crystal & space group & case & method & remark & result \\
\hline
wurtzite AlN & P6$_3$mc & Va$_{N}$–Ga$_{Al}$ pair, net spin 1 μB at charge 0 and 0 μB at charge -1, in a metastable form at charge 0 & HSE06 + one-dimensional multiphonon theory & such values missed their lab check badly, and real capture can be far faster & electron capture cross section by direct multiphonon emission at 300 K for the defect in charge state 0 5.6e-18 cm²; electron capture cross section by direct multiphonon emission at 150 K for the defect in charge state 0 6.7e-18 cm²; electron capture cross section by direct multiphonon emission at 450 K for the defect in charge state 0 5.4e-18 cm²; direct multiphonon rate coefficient for electron capture at T = 300 K into the defect with initial charge q = 0 1.2e-10 cm³/s; apparent activation energy for thermally activated electron capture, from σ$_n$(T) near 300 K, capture at charge 0 0.00 eV \\
zinc-blende ZnS & F$\bar{4}$3m & Ag$_{Zn}$ center, net spin 2 μB at charge +1 and 1 μB at charge 0 & HISS + one-dimensional multiphonon theory with HSE06 coupling & such values missed their lab check badly, and real capture can be far faster & hole capture cross-section σ$_p$ at 300 K via direct multiphonon emission, defect charge q = 0 before capture 8.2e-15 cm² \\
diamond cubic Si & - & O$_{i}$–Au$_{Si}$ pair, net spin 1 μB at charge 0 and 0 μB at charge -1 & HSE06 + one-dimensional multiphonon theory & from an extrapolated curve; other routes probably dominate; such values missed their lab check badly, and real capture can be far faster & hole capture cross-section σ$_p$ at 300 K via direct multiphonon emission, defect charge q = -1 before capture 3.9e-22 cm²; hole capture cross-section σ$_p$ at 450 K via direct multiphonon emission, defect charge q = -1 before capture 4.1e-20 cm²; C$_p$ (300 K, direct multiphonon capture, defect charge q = -1 before capture) 6.1e-15 cm³/s; apparent activation energy E$_σ$ for hole capture at charge -1, from the cross-section near 300 K 0.31 eV \\
tetragonal SrTiO$_3$ & - & Va$_{Ti}$ center, net spin 1 μB at charge -1 and 0 μB at charge -2, in a metastable form at charge -2 & HISS + one-dimensional multiphonon theory with HSE06 coupling & one charge is never the lowest (negative U); depends on the cell's size; may include a distortion of the host itself; other routes probably dominate; such values missed their lab check badly, and real capture can be far faster & electron capture cross section by direct multiphonon emission at 300 K for the defect in charge state -1 8.5e-17 cm² \\